DFT results

formula; symmetry; system; method; result
Hf2PdSi2; Immm; at 4.5 GPa; DFT-PBEsol; cell volume per atom 16 Å^3/atom
rhombohedral CaZnO2; R-3m; -; LDA+U; cell volume per atom 15 Å^3/atom
hexagonal Lu4SnC2P; P-6m2; -; PET-OMat-S (machine-learned potential); heat of formation -0.8 eV atom⁻¹
MgYScPt2; I-4m2; +1.5% biaxial strain in the (001) plane; DFT-PBEsol; "DOS near EF (about ±0.2 eV) 0.724 states/eV per atom; energy relative to the unstrained structure 3.692 meV atom⁻¹; average in-plane stress (tensile positive) 1.827 GPa"